DFT results

Calculations on a surface Cu atom (bonded to 9 Cu, and to Si of the adsorbate; level with the adsorbate-free surface's top heavy atom; Cu-Cu 2.48 to 2.55 Å, Cu-adsorbate Si 2.26 Å) beside reacted Si(nPr)Cl3 (split into C3H7Cl2Si (on Cu) and Cl (on Cu)) on clean Cu(111) surface (1.14 nm⁻² coverage) with r²SCAN on r²SCAN+rVV10 geometries (remark: other products may be lower) yield a Bader charge of Cu (ground state) of -0.20 e and a Bader charge of Cu (with the core hole, counting its charge) of 0.34 e.